First-principles data

w-AlN, Ga–Ti complex (Ga_{Al}–Ti_{Al}), charge 0, spin 1/2, about C1 symmetry, nucleus: Ti with 4 N at 1.96 to 2.05 Å, part of the defect and with the most spin; r2SCAN on HSE06 geometries (remark: transition-metal guests' couplings missed their lab check; much of the isotropic part may be the PAW potential's error; the orbital term is left out, and may be large; in a test radical the isotropic part was over 25% off the all-electron value); A_iso(⁴⁷Ti) 22.0 MHz
zinc-blende GaAs, As–H complex (As_{Ga}–Hᵢ), spin-polarized, total moment 0 μB at charge state +1 and 1 μB at charge state 0, not the lowest-energy structure but a metastable one at charge state +1; DD-r2SCAN (remark: one charge is never the lowest (negative U); such barriers missed their lab check, and real ones can be far lower); Marcus-theory energy barrier to electron capture, initial charge +1 0.82 eV; hole capture barrier E_b (classical, CCD, initial charge state q = 0) 0.60 eV; E_b (Marcus), hole capture, q = 0 0.45 eV
IrSi in Pnma, Ru migration by the interstitial mechanism, axes b < a < c; optB86b-vdW on r2SCAN geometries (remark: not checked against measurements); migration energy along [010] 1.98 eV; migration energy for three-dimensional diffusion 2.54 eV; transition-state solution energy of Ru, highest saddle, vs. elemental bulk Ru 4.05 eV
third transition state in the aqueous cleavage of the Ge-Ge bond of Ge(OGeH3)3-GeH3 (a cluster model of germanium under its native oxide) by HF2⁻, 3 further explicit waters, etchant at 1 mol/L, associative path; at this point: H transfer; B3LYP-D4/C-PCM; distance between the central Ge and the leaving Ge 4.538 Å; abs(ν_imag) 420 cm⁻¹
Si on Zr's site in amorphous Cu50Zr50, mean over sites; RPBE on r2SCAN geometries (remark: not checked against measurements; a learned potential made the glass; only 1 site gave a value); substitution energy relative to bulk Si and bulk Zr -0.18 eV
clean Mo(110) surface, band of the antisymmetric N-C stretch of CH3 bonded to N (mixed with the rock of CH3 bonded to N; one mode per cell) at the reacting site before the step NMe2* → MeN=CH2* + H* (earlier: NMe2 is adsorbed alone), 1.1 nm² surface cell; r2SCAN+rVV10 (remark: not checked against measurements); surface-normal component of the infrared intensity per cell 0.0 km/mol
reaction of W(OH)₃F₃ with H₂O to form W(OH)₄F₂ and HF in the gas phase; transition-state theory with Eckart tunneling on CCSD(T)//ωB97X-D3(BJ) (remark: the same calculation in ωB97M-V missed its lab check on rates; its basis overbinds saddles with such heavy atoms, so the barrier is probably too low); log₁₀ of the second-order rate constant (cm³ molecule⁻¹ s⁻¹) in the infinite-pressure limit at 100 °C -21.9; log₁₀ of the second-order rate constant (cm³ molecule⁻¹ s⁻¹) in the infinite-pressure limit at 200 °C -20.3; log₁₀ of the second-order rate constant (cm³ molecule⁻¹ s⁻¹) in the infinite-pressure limit at 300 °C -19.2; log₁₀ of the second-order rate constant (cm³ molecule⁻¹ s⁻¹) in the infinite-pressure limit at 400 °C -18.4
Ta₂C in P3̄m1, chlorine trapped by the carbon vacancy; PBEsol on rescaled r2SCAN geometries (remark: not checked against measurements; the lowest interstitial has a host atom off its site, which may take a high barrier to reach; in the undisturbed crystal it would dissolve less, bind to vacancies more strongly and perhaps move faster); log₁₀(N_vac/N_host) for a trapped Cl fraction of 0.5 at T = 100 °C -42.9; log₁₀(N_vac/N_host) for a trapped Cl fraction of 0.5 at T = 400 °C -23.5; log₁₀(N_vac/N_host) for a trapped Cl fraction of 0.5 at T = 800 °C -14.5
N vacancy near the interface of SiO2 on Si3N4 (model 2), 0.4 Å from interface 2 in a-SiO₂, coordinated by 3 Si, E_F at the a-Si₃N₄ VBM, chemical potential referenced to N₂ molecules; DFT-r2SCAN (remark: one site in one model; the defect moves or rebonds away from this site; not checked against measurements); formation energy, charge state 0 3.87 eV; formation energy, charge state -1 5.19 eV
HfO₂ in Pca2₁, C–Y complex (C_{O}–Y_{Hf}), charge 0, at a 4-fold site of O, C1 symmetry, local vibrational mode: the only one, mainly a stretch of O-C; DFT-r2SCAN (remark: its lab check passed, but had no case like this); harmonic vibrational wavenumber 893 cm⁻¹; harmonic frequency with ¹³C substituted for ¹²C at the defect C atom 872 cm⁻¹; ω_harm (¹⁶O→¹⁸O, one O at 1.46 Å from defect C) 875 cm⁻¹
bare Ir(111), C atom (in C3NiO3; bonded to O and Ni, and to Ir of the surface; one of 2 alike) of the adsorbed product of the step Ni(CO)4 → Ni(CO)3* + CO*, coverage 0.98 per nm²; r2SCAN ΔSCF on r2SCAN+rVV10 geometries (remark: its lab check passed, but had no case like this; the product may have lower forms); binding energy of the C 1s photoemission line (zero at the Fermi level, calibrated using one measured line) 285.84 eV
ZrSiO4 in I41/amd, P on Si's site next to a vacancy of Si, charge 0, Cs symmetry, local vibrational mode: the 2nd highest of 2; PBEsol at r2SCAN's lattice (remark: its lab check passed, but had no case like this; may lie within the host's longitudinal optical band); harmonic vibrational wavenumber 1096 cm⁻¹
ZrO₂ with the monoclinic P21/c structure, In acceptors on 6.25% of the cation sublattice, O-site vacancies (1.56%) providing charge compensation, in-plane lattice fixed to the polar phase's (001) plane at +2% biaxial strain, most stable orientation of this phase, one Zr₃₀In₂O₆₃ special quasirandom structure; DFT-PBEsol (remark: not checked against measurements); ΔE vs. polar Pca21 film -79.0 meV per formula unit
WC in P-6m2, In migration by the vacancy mechanism, on W's site, paired with a vacancy of W; RPBE on r2SCAN geometries (remark: not checked against measurements); binding energy of the solute–vacancy pair (positive values mean binding) 0.90 eV
bare (110)-oriented InAs substrate, etch step *InBr2 + HBr(g) → *InBr2-Br + H (on 1 Br) (HBr splitting its H-Br bond; once the site has reacted with 2 HBr), cell area 1.57 nm²; HSE06-D3(BJ)//r2SCAN+rVV10 (remark: its k-points omit Γ, so the gap may be too wide; the reference surface relaxed to a lower form; the site starts with other ligands than the equation's); calculated energy gap E_g of the thin slab with its surface states prior to the reaction 2.04 eV; highest occupied level of the slab relative to the vacuum level before reaction -6.08 eV; energy of the lowest unoccupied state of the initial slab, referenced to vacuum -4.04 eV
amorphous In-Ga oxide (In:Ga = 3:1), In atom (bonded to 6 O at 2.11 to 2.34 Å), defect-free, quenched sample 8; DFT-r2SCAN (remark: such values missed their lab check, which had only other elements; a learned potential made the glass); ¹¹⁵In quadrupolar coupling constant C_Q 188 MHz; asymmetry parameter of the nuclear quadrupole interaction 0.29
Si–Br cleavage reaction of SiH₃-Br with HF₂⁻ in water, 3 extra explicit H2O, [etchant] = 1 M, associative pathway; DLPNO-CCSD(T)/CBS//B3LYP-D4 plus ωB97M-V/SMD solvation (remark: this method missed its lab check; the change with temperature is unreliable; rough, as its top isn't a saddle); log10(k_Eyring/s⁻¹) per bond at 80 °C with 1 mol/L etchant 8.2
substitutional Mo at the Ir site of the Σ5 (310)[001] symmetric tilt grain boundary in CsCl-type IrAl, Ir substitutional site, 2.1 Å off the boundary plane, 1 solute/0.85 nm²; DFT-r2SCAN (remark: not checked against measurements); solute segregation energy, referenced to a substitutional site in bulk IrAl (negative values favour segregation) 0.98 eV
zinc-blende AlAs in F-43m, C migration by the interstitial mechanism, path: the lowest for long-range travel, charge -2; DFT-r2SCAN (remark: a rival form or path lies close; not checked against measurements); activation volume for migration (positive when the barrier increases with pressure) 5.7 Å^3; strain derivative of the migration barrier for biaxial strain in the (001) plane (tensile positive), minimum over orientations -31 meV/%; dE_m/dε for in-plane biaxial strain, (001) plane (ε > 0 in tension, max. over orientations) -25 meV/%; (∂E_m/∂ε)_min over orientations, uniaxial stress along [110], tension positive -31 meV/%; upper limit over orientations of the slope of hopping barrier versus tensile strain, uniaxial loading along [110] 1 meV/%
amorphous oxide of In and Ga in the atomic ratio 1:2, O atom (bonded to 1 In and 2 Ga; to 2 In and 2 Ga without the defect; 2.89 Å from the defect) at an O vacancy (charge 0; the missing O was bonded to 1 In and 2 Ga; nearest metals Ga at 1.7 Å, In at 1.8 Å, Ga at 2.4 Å, Ga at 3.4 Å and Ga at 3.4 Å); DFT-r2SCAN (remark: not checked against measurements; a learned potential made the glass; it may ionize in a larger cell; with the core hole its sign may differ); O 1s binding energy shift without final-state effects, relative to the O average in the defect-free film 0.61 eV; initial-state O 1s core-level shift (CLS) from the same atom's binding energy in the pristine structure 0.27 eV
NbC in Fm-3m, dissolved Li, rich limits set by the pure elements or spontaneous vacancies, ignoring other compounds; DFT-r2SCAN (remark: this method missed its lab check; may not be converged with the cell's size; this route is in doubt); equilibrium activation energy Q for diffusion via Nb vacancies in the Nb-rich limit, measured from its lowest-energy site 7.60 eV; equilibrium E_a for Nb-vacancy-assisted diffusion from the ground-state site, C-rich 7.54 eV
amorphous In-Zn oxide (In:Zn = 2:1), O atom (bonded to 1 In and 3 Zn; 3.06 Å from the defect) at interstitial H (charge -1; as H on metal; nearest metals Zn at 1.6 Å, Zn at 1.8 Å, Zn at 2.9 Å, In at 2.9 Å and In at 3.1 Å); DFT-r2SCAN (remark: such values missed their lab check; a learned potential made the glass; usually not the lowest form at this charge; the sign means little, as η is near 1); ¹⁷O quadrupolar coupling constant C_Q -2.46 MHz; asymmetry parameter of the nuclear quadrupole interaction 0.95
pre-reaction complex of the gas-phase ligand exchange Ti(CH₃)Cl₃ + AlH(CH₃)₂ → TiH(CH₃)Cl₂ + Al(CH₃)₂Cl, S = 0; ωB97X-D3(BJ); Mayer bond order (MBO) of the additional H–Al bond linking the reactants 0.14; Hirshfeld group charge Q of the atoms originating from the first reactant 0.00 e
polar orthorhombic (Pca21) HfO2 with Ba on 6.25% of the cation sites and W on 6.25% of the cation sites, stress-free, one quasi-random Hf28Ba2W2O64 cell; DFT-HSE06; tr(ε^S)/3 (static, relative) 28.2; static dielectric constant along the long a axis at fixed strain 21.3; low-frequency dielectric constant along [010], clamped cell 31.8; static dielectric constant along the polar c axis at fixed strain 31.4